First-principles data

PBEsol run on hafnium titanate(100) surface (space group P21), film thickness 9.7 Å finished: ionization energy = 7.31 eV
PBE run on HfMoN2(11-20) surface (space group P-6m2), film thickness 9.1 Å finished: work function = 2.91 eV
RPBE run on sinoite (disilicon dinitride oxide), (110) facet, film thickness 9.4 Å finished: ionization energy = 6.56 eV
PBEsol run on CrMoCN (space group P-6m2) finished: elastic constant C33 = 871.5 GPa, elastic constant C44 = 273.2 GPa, Poisson's ratio (Hill average) = 0.217, longitudinal speed of sound in a polycrystal = 9.433 km/s, transverse speed of sound in a polycrystal = 5.668 km/s, elastic Debye temperature = 897.9 K